formula	symmetry	system	theory	remark	result
In2SSe2	I41md, No. 109	pressurized to 2 GPa	hybrid DFT (HSE06)	-	lattice constant a 7.304 Å; length of lattice vector c 11.72 Å; D_calc 4.457 g/cm3; nearest-neighbor distance averaged over all atoms 2.467 Å; average In-site bond length (4 nearest neighbors) 2.556 Å
TaPt6Sn	P4/mmm, No. 123	under biaxial strain of -4.5% in the (001) plane, other dimensions fixed	DFT (PBEsol)	-	DOS within ~0.2 eV of E_F 0.554 states/eV per atom; strain energy per atom 130.7 meV/atom; average of the two in-plane principal stresses (tension taken as positive) -33.32 GPa
MnAu3Cu	C2/c, No. 15	-	SevenNet-0 (machine-learned potential)	doubtful: it relaxed to a cell whose proportions differ from the given one's by over 8%	average volume per atom 16.3 Å^3/atom
Rh5Ni2	I4/mmm, No. 139	pressurized to 2 GPa	DFT (PBEsol)	-	DOS within ~0.2 eV of E_F 1.554 states/eV per atom; spin polarization around the Fermi energy -9.29 %; max. atomic spin moment m_s 0.271 μ_B